{"compound": "amorphous SiO2 with 4.1 OH per nm²", "system": "reaction O-H* + Ru(C6H6)(chd) → O-Ru(C6H6)(chd·H)* (Ru(C6H6)(chd) = (benzene)(1,3-cyclohexadiene)ruthenium) at a full inhibitor layer of bis(dimethylamino)dimethylsilane (bound by SiMe2(NMe2)2 + H* → SiC4H12N* + C2H7N; 2.1 per nm²), less one molecule per cell,, 1.45 nm² cell", "method": "ωB97M-V//r2SCAN+rVV10", "remark": "not checked against measurements; from a constrained structure, not a true saddle; one patch of a glass that a learned potential made; the reference layer relaxed to a lower form; the slab has a lower form", "transition-state level, with the zero of energy at the separated reactants [eV]": 1.17, "surface reaction barrier starting from the adsorbed state [eV]": 2.11, "transition-state energy difference between the inhibited and uninhibited surfaces (inhibited − uninhibited, each at its best site) [eV]": 1.49}